r2SCAN gives gamma-TiAl in P4/mmm (remark: without LO-TO splitting) a highest-frequency Γ mode without LO–TO splitting of 314 cm^-1.

optB88-vdW predicts that NbAl4 intermetallic in I4/m, No. 87 (remark: without LO-TO splitting) has a highest-frequency Γ mode without LO–TO splitting of 303 cm^-1.